{"compound": "decomposition of adsorbed SiI2CH3 to adsorbed CH3 and adsorbed SiI2 on the Cu(111) surface", "method": "RPBE//rev-vdW-DF2", "remark": "the barrier may be too low, as DFT didn't follow the whole path", "transition-state energy relative to the adsorbed reactant [eV]": 1.58}
{"compound": "P_Se defect in a free-standing 1T-SnSe2 monolayer", "method": "rev-vdW-DF2", "remark": "not checked against measurements", "formation energy when neutral (from black P and solid Se) [eV]": 1.94}
{"compound": "single Co adatom on bare W-terminated WC(0001)", "system": "unreacted with the surface", "method": "RPBE", "remark": "the same calculation in r2SCAN+rVV10 missed its lab check", "E_bind vs. free atom (> 0 if bound) [eV]": 3.97}
{"compound": "RuAl(100) slab with one Rh atom substituted at the Ru site 1.3 Å below its Al-terminated surface", "method": "BEEF-vdW on rescaled rev-vdW-DF2 geometries", "remark": "the same calculation in rev-vdW-DF2 missed its lab check on pure metals", "Rh_Ru defect formation energy with chemical potentials from solid Rh and solid Ru [eV]": -0.82, "E_seg (vs. equivalent site 4.3 Å deep, negative when this site is preferred) [eV]": 0.17}
{"compound": "one added water molecule (whole or as two hydroxyls) in amorphous In-Ga-Zn oxide (In:Ga:Zn = 10:1:1)", "system": "at a site beside a void where it rests at charge 0 as two hydroxyls, with O bonded to In at 2.24 Å, In at 2.24 Å, In at 2.25 Å, and O bonded to Zn at 1.95 Å, In at 2.15 Å, Fermi level at the conduction band minimum, against water vapour", "method": "DD-PBE0", "remark": "a learned potential made the glass; not checked against measurements, and a related check on crystals missed; without dispersion; one site in one model", "energy required to form the defect in charge state 0 [eV]": -1.46}
{"compound": "gas-phase reaction HfCl4 + SiH(OSiH3)3 → Hf(Si(OSiH3)3)Cl3 + HCl", "system": "second reactant: a molecular model of a hydride; surface modeled: silica", "method": "ωB97X-D3(BJ)", "remark": "the new group bends back onto the metal, which a surface may not allow", "distance between the newly bonded Hf and Si atoms in the first product [Å]": 2.70, "Hf-Si Mayer BO (bond formed, product 1)": 0.92, "Hirshfeld charge of Hf in the first product [e]": 0.55}
{"compound": "amorphous InGaZnO_x (In/Ga/Zn molar ratio 5/1/3)", "system": "Zn atom (bonded to 4 O at 1.87 to 2.08 Å), defect-free, quenched sample 2", "method": "LAK on r2SCAN geometries", "remark": "such values missed their lab check; a learned potential made the glass", "QCC C_Q for Zn-67 [MHz]": -22.7}
{"compound": "(2×1)-reconstructed Si0.5Ge0.5(100) with each dimer atom capped by a single H", "system": "O atom (in O2; bonded to O, and to Ge of the surface) of reacted O3 (split into O (on Si) and O2 (on Ge and Si)), coverage 0.82 per nm²", "method": "HSE06 ΔSCF on r2SCAN+rVV10 geometries", "remark": "not checked against measurements; one random arrangement of the alloy; other products may be lower; less sure, as electrons probably drifted into a level that the hole pulls down", "O 1s core-level shift with respect to O bound to another O in gaseous O3 [eV]": -5.01}
{"compound": "the aqueous cleavage of the Ga-O bond of Ga(OH)2(H2O)-OIn(OH)2(H2O) (a cluster model of an oxide of In, Ga, Zn or Sn, such as IGZO or ITO) by oxalic acid", "system": "3 further explicit waters, etchant at 1 mol/L, a path on which the metal first binds the new group", "method": "r2SCAN-D4/SMD//B3LYP-D4", "remark": "this method missed its lab check; the metal has fewer neighbors than in many solids, so may react far more easily than its film; the metal may hold too few waters; ωB97M-V's barriers on metals are below measured ones; forms with a further bridge, which can be much lower, were left out", "Gibbs energy of activation at 25 °C taken as the largest increase from the reactants or any preceding minimum [kJ/mol]": 46.1, "log10 of the Eyring rate constant per bond (s⁻¹) at 25 °C and 1 M etchant": 4.7}
{"compound": "indium and niobium co-doped tetragonal-phase HfO2 (P42/nmc), at 3.12% and 3.12% of cation sites, respectively", "system": "stress-free, one quasi-random Hf30InNbO64 cell", "method": "r2SCAN+rVV10", "remark": "this method missed its lab check; functionals disagree widely", "average low-frequency dielectric constant at constant strain": 85.8, "ε_min^S (static, smallest principal value)": 17.0, "middle principal static relative permittivity at fixed strain": 113.5, "highest principal static k value at fixed strain": 126.9}
{"compound": "ZrN(100)-supported Pt_2 cluster (bare support)", "system": "lowest heaped or upright form", "method": "r2SCAN+rVV10", "remark": "the program warned about an electronic state", "minimum Pt–Pt distance within the cluster [Å]": 2.34, "distance to the nearest surface N atom [Å]": 2.05, "cluster charge by Bader (QTAIM) partitioning [e]": -1.18, "cluster net spin magnetic moment from Hirshfeld analysis [μB]": 0.0, "cluster/support interaction energy with the isolated cluster kept at its adsorbed geometry (positive for attraction) [eV]": 5.98}
{"compound": "gas-phase dissociation InMe2(CH2Ph)⁺ → InMe2 + CH2Ph⁺", "method": "ωB97M-V//ωB97X-D3(BJ)", "remark": "not checked against measurements", "ΔE_diss(0 K) [eV]": 2.45}
{"compound": "amorphous InGaZnO_x (In/Ga/Zn molar ratio 3/1/1)", "system": "Ga atom (bonded to 4 O at 1.79 to 1.90 Å) (the lower in coupling of 2 such), defect-free, quenched sample 4", "method": "HSE06 on r2SCAN geometries", "remark": "such values missed their lab check; a learned potential made the glass", "⁷¹Ga quadrupolar coupling constant C_Q [MHz]": 18.3}
{"compound": "free pair of neutral fluorine and antimony atoms", "system": "lowest electronic state found, relative to the separate atoms", "method": "scalar-relativistic LDA", "remark": "not checked against measurements", "potential energy of interaction with the atoms 0.2 Å apart [eV]": 8414.2, "potential energy of interaction with the atoms 0.25 Å apart [eV]": 5176.1, "potential energy of interaction with the atoms 0.3 Å apart [eV]": 3402.0, "potential energy of interaction with the atoms 0.35 Å apart [eV]": 2366.8, "potential energy of interaction with the atoms 0.4 Å apart [eV]": 1703.1, "potential energy of interaction with the atoms 0.45 Å apart [eV]": 1237.8}
{"compound": "alpha-AlF3 (01-12) slab with one surplus AlF3 formula unit on the surface", "system": "ligand transfer F* + Sn(acac)2 → acac* + SnF(acac), which hands acac to the added Al atom (originally bonded to 5 F), 1.92 nm² cell", "method": "HSE06-D3(BJ)//r2SCAN+rVV10", "remark": "not checked against measurements; the product has a lower form", "net reaction energy including product desorption, relative to the separated reactants [eV]": -0.46, "ΔE_des of the gaseous product [eV]": 1.60}
{"compound": "dissociation of SiI2N(C(CH3)(NCH3))(CH3)* into SiIN(C(CH3)(NCH3))(CH3)* and I* on Co/Si-terminated CoSi(100)", "method": "RPBE//rev-vdW-DF2", "remark": "the saddle has no imaginary mode on a rigid slab", "transition-state energy relative to the adsorbed reactant [eV]": 0.17}
{"compound": "amorphous In-Zn mixed oxide with a molar In-to-Zn ratio of 1:5", "system": "Zn atom (with a share of the trapped electrons; neighbours O at 1.89, 1.92 and 2.05 Å; nearest metal Zn at 2.77 Å; 2.34 Å from the defect) at interstitial H (charge -1; as a hydroxyl; nearest metals Zn at 2.3 Å, Zn at 2.3 Å, In at 2.5 Å, Zn at 2.6 Å and Zn at 2.6 Å)", "method": "HSE06 ΔSCF on r2SCAN geometries", "remark": "not checked against measurements; a learned potential made the glass; it may ionize in a larger cell; metals trap two of the electrons, and in HSE06 such forms are almost never as stable as charge +1; includes a lasting rearrangement of the glass; without the cell's charged background, about 0.2 eV higher per unit of positive charge", "zinc 2p core-level binding energy minus its mean value in the film without defects [eV]": -0.62}
{"compound": "gaseous AlHCl2", "system": "name: dichlorohydridoaluminium", "method": "ωB97M-V//ωB97X-D3(BJ)", "Al 3p contribution to the orbital occupied by the extra electron at the optimized anion geometry [%]": 45, "Al 3s contribution to the orbital occupied by the extra electron at the optimized anion geometry [%]": 26, "Cl 3p contribution to the orbital occupied by the extra electron at the optimized anion geometry [%]": 14, "H 1s contribution to the orbital occupied by the extra electron at the optimized anion geometry [%]": 7, "proportion of the added electron's orbital lying outside the occupied shells of the free atoms at the optimized anion geometry [%]": 8, "rms radius of the anion orbital holding the extra electron after geometry relaxation [Å]": 2.0}
{"compound": "4H-silicon carbide", "system": "complex of Si-site B and H at an interstitial site (B(Si)–H(i)), 4H polytype, charge 0, C3v symmetry, local vibrational mode: the 2nd highest of 3, in a phonon gap", "method": "HSE06 at r2SCAN's lattice", "remark": "its lab check passed, but had no case like this", "harmonic vibrational frequency (96-site supercell, single k-point) [cm^-1]": 676}
{"compound": "second transition state in the aqueous cleavage of the Si-Si bond of SiH2(OH)-Si(OH)3 (a cluster model of silicon) by HF", "system": "3 further explicit waters, etchant at 1 mol/L, associative path; at this point: Si-Si breaks", "method": "ωB97M-V/SMD//B3LYP-D4", "bond order (Wiberg) of the Si–Si linkage to the departing fragment": 0.14, "intrinsic atomic orbital (IAO) charge on the Si center [e]": 1.41, "leaving-silicon IAO charge [e]": 0.92}
{"compound": "Hf0.5Zr0.5O2 (Pca2₁) doped with Si at 6.25% of the cation sublattice", "system": "(111) film at -2% biaxial strain, one quasi-random Hf15Zr15Si2O64 cell, single domain, axis 1 the long one and 3 along the polarization as counted from fluorite", "method": "r²SCAN", "remark": "not checked against measurements", "e33 [C/m2]": -2.22, "e31 [C/m2]": -2.33, "e32 [C/m2]": -2.15, "e15 [C/m2]": -0.45, "e24 [C/m2]": 0.87}
{"compound": "gas-phase reaction HfCp(OMe)3 → HfCp(OMe)2 + OMe", "method": "PBE0-D3(BJ)", "remark": "not checked against measurements", "reaction enthalpy for bond cleavage at 298 K [kJ/mol]": 443.1, "entropy change of the reaction at 298 K and 1 bar [J/(mol K)]": 173}
{"compound": "bare (010) surface of NiSi (space group Pnma, b < a and b < c)", "system": "surface Ni atom (bonded to 4 Si, and to C of the adsorbate; 0.3 Å above the adsorbate-free surface's top heavy atom; one of 2 alike) beside intact adsorbed W(CO)6, coverage 0.89 per nm²", "method": "RPBE ΔSCF on r2SCAN+rVV10 geometries", "remark": "its lab check passed, but had no case like this; the thin slab distorts; the surface is metastable, as it has a lower form; its calibration, in a metal, may not carry over; a bond of the surface opens", "EB(Ni 2p3/2) (EF = 0, calibrated to one experimental line) [eV]": 853.35}
{"compound": "dissociative electron ionisation of isolated GaF3(CO) (products: GaF3, CO⁺, 2 e⁻)", "method": "PBE0-D3(BJ)//ωB97X-D3(BJ)", "remark": "not checked against measurements", "reaction threshold energy from thermochemistry at 0 K [eV]": 14.50}